Calculated properties

Within r2SCAN+D3(BJ), a platinum dopant on a magnesium site (site 2 of 2) in dimagnesium silicate (Mg₂SiO₄) in P3̄m1 (12.5% Pt) is found to have a M_tot per cell of 2 μB and a maximum site-projected spin moment of 1.296 μB.

Within DFT (r2SCAN), a neutral aluminum vacancy (site 3 of 4) in InGa₂Al₄N₇ in R3m (42-atom cell) is found to have an average outward relaxation of the first-neighbor shell around the defect of 0.310 Å and a max. displacement of host atoms of 0.337 Å.

A bismuth dopant on a molybdenum site in Mo₂GaC MAX phase in P6₃/mmc (1 in 16) was studied in AM05, where its density of electronic states g(E) within roughly 0.4 eV on either side of the Fermi level equals 0.608 states/eV per atom.

A (010) slab of Zr₆FeCo₅ in Cmmm (20.0 Å film) was studied in hybrid DFT (HSE06), where its magnetic moment per atom equals 0.41 μB/atom.